Computed values

Zr3Bi2Sb (space group Cmcm), -4.5% uniaxial strain along [010] | r²SCAN+SOC | density of states within about 0.4 eV of the Fermi level 0.593 states/eV per atom
MnFePtCo (space group Imm2), under uniaxial strain of -2.4% in the [100] direction | BEEF-vdW | density of states within about 0.4 eV of the Fermi level 1.254 states/eV per atom | largest spin moment on one atom 2.705 μB
Cu2SnTe3 (space group Cc), under uniaxial strain of -3% in the [001] direction | N12 | density of states within about 0.4 eV of the Fermi level 0.240 states/eV per atom
MnFe4Pt3 (space group Pm), under biaxial strain of +2% in the (001) plane, other dimensions fixed | r²SCAN | density of states within about 0.4 eV of the Fermi level 0.690 states/eV per atom | largest spin moment on one atom 3.944 μB | energy relative to the unstrained cell 12.91 meV/atom | mean in-plane stress, positive in tension 7.212 GPa
GaAl2B5N8 (space group P3m1) | LDA | density of states within about 0.4 eV of the Fermi level 0.083 states/eV per atom
SrY2S3 (space group P-3m1), P3m1 ordering, 17% unlike pairs | r²SCAN (remark: doubtful: a label or description may not fit the structure that was computed) | density of states within about 0.4 eV of the Fermi level 0.327 states/eV per atom | energy relative to the P-3m1 order with 33% unlike pairs 8.395 meV/atom
MgMnSe2 (space group P4/mmm) | WC (remark: not the ground state) | density of states within about 0.4 eV of the Fermi level 0.258 states/eV per atom | spin polarisation near the Fermi level 1.33 % | largest spin moment on one atom 4.173 μB
Al2BN2P (space group P3m1) | BLYP | density of states within about 0.4 eV of the Fermi level 0.126 states/eV per atom